Formula & Symmetry & System & Theory & Result \\
\hline
MgTi2O2(PO4)2 & P21/c & (100) surface, ending in half a plane of Mg over O & r2SCAN meta-GGA & filled surface-state level above Ev 0.90 eV; E_CBM − ESS (lowest unoccupied surface state) 0.16 eV; direction-averaged surface stress (tensile positive) 0.8 N/m \\
Al₂SnTe (001) surface & I4̄2d & top layer a half layer of Al, then SnTe & r2SCAN+rVV10 & filled surface-state level above Ev 0.24 eV; E_CBM − ESS (lowest unoccupied surface state) 0.44 eV; direction-averaged surface stress (tensile positive) 0.4 N/m \\
LaGaTeO₆ (101̄0) surface & P3̄1c & top layer Ga (out of GaTe), then a half layer of O, a half layer of O, Te (out of GaTe) and La₂O₄ & r2SCAN meta-GGA & filled surface-state level above Ev 0.41 eV; E_CBM − ESS (lowest unoccupied surface state) 0.21 eV; direction-averaged surface stress (tensile positive) 0.0 N/m \\
Ca2HfS4 & Cmmm & (010) surface, ending in half a plane of HfS2 over S & r2SCAN meta-GGA & filled surface-state level above Ev 0.19 eV; direction-averaged surface stress (tensile positive) 0.6 N/m \\